DFT results

CaYPdAg (F4̄3m) by HSE06 → elastic constant C44 22.74 GPa, Poisson's ratio (Hill average) 0.328, longitudinal speed of sound in a polycrystal 3.877 km/s, transverse speed of sound in a polycrystal 1.961 km/s, elastic Debye temperature 229.7 K
SnSi₃ (Imm2) by r2SCAN → calculated smallest direct gap 0.482 eV
zincblende beryllium sulfide (F4̄3m), (110)-plane biaxial strain: +2% by r2SCAN → energy relative to the unstrained cell 7.686 meV/atom, mean in-plane stress, positive in tension 4.255 GPa
NbNi₂ (Cmcm) by r2SCAN → lattice constant a 7.802 Å, lattice constant b 4.489 Å, lattice constant c 4.445 Å, density 8.972 g/cm³, mean distance to the nearest neighbour 2.532 Å
Hg₃ZnTe₄ (Pm) by HSE06 → calculated band gap 0.39 eV
Cu₂SiSeTe₂ (Cmc2₁) by LDA (remark: doubtful: the gap is so narrow that the bands may be inverted) → hole mass (harmonic mean over directions) 0.483 m_e
Mg₄SnSe₅ (Immm) by MS1 → mean electron mass 0.31 electron masses
Pb2Sn2SeS2Te (Pmmm) by mBEEF → volume 28.3 Å³ per atom
Cs₂SrSnTe₄ (I4̄2m) by LDA → calculated smallest direct gap 1.361 eV
Sc₄PtAg₃ (P4/mmm) by MS0 → energy of formation -0.65 eV per atom
K₂BeGeCl₆ (R3) by r2SCAN (remark: without LO-TO splitting) → top optical phonon 721 cm⁻¹
LaTaAs2 (R-3m) by MACE-MPA-0 (machine-learned potential) → energy of formation -0.85 eV per atom
α-TiAu, +1.12% [110]/[001] shear strain by r²SCAN+SOC → density of states within about 0.2 eV of the Fermi level 0.507 states/eV per atom, mean Fermi velocity 4.302 10⁵ m/s, energy relative to the unstrained cell 0.593 meV/atom, shear stress 1.024 GPa
WTiSiC₃ (P3m1) by r2SCAN → density of states within about 0.2 eV of the Fermi level 0.353 states/eV per atom
SrCaS2 (R-3m), +3% biaxial strain in the (10-10) plane by PET-MAD-S 1.6 (machine-learned potential) → energy relative to the unstrained cell 15.38 meV/atom, mean in-plane stress, positive in tension 3.094 GPa
Ba₂Ta₂O₇ (Imma) by WC → calculated band gap 2.93 eV
MgPd₅Al₄ (P4/mmm) by r²SCAN+rVV10 → density of states within about 0.2 eV of the Fermi level 0.319 states/eV per atom
CrNi₅ (F4̄3m) by SevenNet-0 (machine-learned potential) (remark: not the ground state) → volume 11.6 Å³ per atom
Ca₃NF₃ (Pm3̄m) by PET-MAD-S 1.6 (machine-learned potential) → shear modulus (Hill average) 58.46 GPa, Young's modulus (Hill average) 141.8 GPa, elastic constant C11 184.4 GPa, elastic constant C12 31.13 GPa, elastic constant C44 48.71 GPa, Poisson's ratio (Hill average) 0.213
TiAs (titanium arsenide) (P6̄m2), (0001)-plane biaxial strain: -3% by MACE-MPA-0 (machine-learned potential) → energy relative to the unstrained cell 10.32 meV/atom, mean in-plane stress, positive in tension -3.338 GPa
Zr3S5Se (Cm) by LDA → calculated smallest direct gap 0.724 eV
GaAl3N3Sb (Cm) by r2SCAN (remark: without LO-TO splitting) → top optical phonon 856 cm⁻¹
InAl₄AsSb₄ (R3m) by rSCAN → calculated smallest direct gap 0.249 eV
TaRu₂Ti (Fm3̄m) by revTPSS → density of states within about 0.2 eV of the Fermi level 0.921 states/eV per atom, mean Fermi velocity 3.342 10⁵ m/s